DFT results

DFT-LDA gives an Ag atom occupying a Mn lattice site in G-phase Al12Mn (1-in-4 replacement) (remark: doubtful: it includes the strain energy of another functional's geometry) a substitutional energy of 1.95 eV. PET-OMat-S (machine-learned potential) predicts that Al2AuCo2IrMn2 (P-4m2, #115) has an average volume per atom of 13.4 Å^3/atom. r2SCAN+rVV10 gives GeO (germanium monoxide) (Pca21, #29) a hole conductivity effective mass (directional harmonic mean) of 1.042 m_e. hybrid DFT (HSE06) predicts that a neutral Cu-site vacancy in Sn3Cu2AuPd6 (Pmmm, #47) (24-atom supercell) has a N(E) within ~0.4 eV of EF of 0.303 states/eV per atom. hybrid DFT (HSE06) gives NiAs-type CuSn a N(E) within ~0.4 eV of EF of 0.299 states/eV per atom. DFT (PBEsol) predicts that the (100) facet of CuPd2Zr (Pmmn, #59) (4.6 Å thick) has a work function of 4.66 eV. hybrid DFT (HSE06) gives AgYLaCa (P4mm, #99) (remark: doubtful: it includes the strain energy of another functional's geometry) a ΔHf of -0.12 eV/atom. DFT (r2SCAN) gives a neutral Cu-on-Au antisite (next to 1 Cu, 1 Ni and 6 Sn) in Sn6CuAu3Ni2 (P-3m1, #164) (36-atom supercell) a N(E) within ~0.4 eV of EF of 0.382 states/eV per atom. DFT (r2SCAN) predicts that a neutral Ba-site vacancy (site 2 of 2) in SnFe2Ba3O9 (P4/mmm, #123) (30-atom supercell) has a mean outward relaxation of the nearest neighbours around the defect of 0.014 angstrom and a maximum change in position of a host atom of 0.116 angstrom. PBEsol+DMFT gives GaCo2Zr2 (C2/m, #12) a largest lasting magnetic moment of any d shell in the paramagnetic regime of 0.152 μB, a max. d-shell μ_inst of 1.438 μB and a ratio of the quasiparticle effective mass to the band mass of 1.180. DFT (r2SCAN) predicts that AuIrCa (Imma, #74) has a N(E) within ~0.4 eV of EF of 0.619 states/eV per atom, a GH of 49.90 GPa, an aggregate Young's modulus Y (VRH) of 132.8 GPa, a polycrystalline Poisson's ratio ν (Hill average) of 0.331, a polycrystalline longitudinal sound velocity of 4.004 km s⁻¹ and a transverse wave speed cT in a polycrystalline solid of 2.012 km s⁻¹. HSE03 predicts that a H atom occupying an O lattice site (6-fold site) in Cu2SrO3 (Pmmn, #59) (1-in-24 replacement) has a N(E) within ~0.4 eV of EF of 0.268 states/eV per atom. DFT (PBEsol) predicts that the (100) facet of CoCuCsS2 (I-4m2, #119) (5.7 Å thick) has a surface energy of 0.42 J/m2. DFT (r2SCAN) predicts that Rb4AuBr2Cl (P2/m) has a GH of 6.92 GPa, an aggregate Young's modulus Y (VRH) of 17.80 GPa, a polycrystalline Poisson's ratio ν (Hill average) of 0.287, a polycrystalline longitudinal sound velocity of 2.475 km s⁻¹, a transverse wave speed cT in a polycrystalline solid of 1.353 km s⁻¹ and a Debye temperature from elastic constants of 131.0 K. hybrid DFT (HSE06) gives an Ag atom occupying a Pd lattice site in Pd4Sc5Si6 (Immm, #71) (doped with 25% silver) (remark: doubtful: the average over energy may be far from the value at the Fermi level itself, and can even change the other way) a N(E) within ~0.4 eV of EF of 0.243 states/eV per atom. DD-r2SCANH predicts that a neutral Ba-site vacancy in Ba2CN2I2 (C2/m, #12) (28-atom supercell) has a calculated max. energy gap near EF of 3.356 eV, a total spin moment per cell of 2 μB and a maximum local spin moment of 0.423 μB. DFT-LDA predicts that the (110) facet of CsCl-type potassium fluoride (11.2 Å thick) has an electron affinity χ of 0.93 eV. r2SCAN+D4 gives the (101) facet of Cu2BeI4 (I-42m, #121) (10.5 Å thick) an ionisation energy of 5.42 eV. DFT (r2SCAN) predicts that a neutral Se-site vacancy (site 1 of 9) in Pt5SSe9 (P3m1, #156) (45-atom host supercell, chemical potentials taken from the elemental phases) (remark: doubtful: it includes the strain energy of another functional's geometry) has an E_f of 1.74 eV. DFT (r2SCAN) predicts that the (100) facet of AgPd8Fe2 (C2/m, #12) (19.8 Å thick) has a magnetization M of 0.84 μB per atom. optB88-vdW gives the (110) facet of SnIrHf (F-43m, #216) (6.7 Å thick) (remark: doubtful: it includes the strain energy of another functional's geometry) a surface energy of 1.78 J/m2. DFT-LDA gives the (100) surface of Cs2MgBr4 (I4/mmm) (5.4 Å film) a surface energy of 0.20 J/m2. DFT (PBEsol) predicts that a neutral P-on-Ga antisite in Al3GaP2As2 (Amm2, #38) (32-atom supercell) (remark: doubtful) has a total spin moment per cell of 0.170 μB and a maximum local spin moment of 0.019 μB. DFT (PBEsol) predicts that GaFe6 (R-3m, #166) has an average volume per atom of 11.2 Å^3/atom. SCAN gives a neutral Zr-on-Mg antisite (site 1 of 2) in Nb3ZrMg4N8 (R-3m, #166) (32-atom supercell) a N(E) within ~0.4 eV of EF of 0.316 states/eV per atom. hybrid DFT (HSE06) predicts that a sheet of SnTeS4 has a calculated max. energy gap near EF of 1.508 eV and a calculated HOMO-LUMO gap of 1.508 eV. PET-OMat-S (machine-learned potential) predicts that Co3Cu (P4/mmm) has a B0 of 171 GPa. MACE-MPA-0 (machine-learned potential) predicts that Ga2AgPd2Sc (P-3m1, #164) has a C44 of 27.04 GPa, a polycrystalline Poisson's ratio ν (Hill average) of 0.364, a polycrystalline longitudinal sound velocity of 4.091 km s⁻¹, a transverse wave speed cT in a polycrystalline solid of 1.893 km s⁻¹ and a Debye temperature from elastic constants of 248.8 K. LAK predicts that CsRu2AsP (Cmcm) has a N(E) within ~0.4 eV of EF of 0.468 states/eV per atom. DFT (r2SCAN) predicts that an Ir atom occupying a Co lattice site (next to 9 Co and 3 Cu) in Cu4Ni3Co3 (P3m1, #156) (doped with 11.1% iridium) (remark: doubtful) has a spin polarisation near the Fermi level of -52.61 % and a total spin moment per cell of 20.79 μB. hybrid DFT (HSE06) gives Fe2RuZr3 (P4/mmm, #123) a calculated electronic band gap of 0.00 eV. DD-RSH-CAM predicts that Al2InAsSb2 (Imm2, #44) has a calculated max. energy gap near EF of 1.454 eV and a calculated HOMO-LUMO gap of 1.454 eV.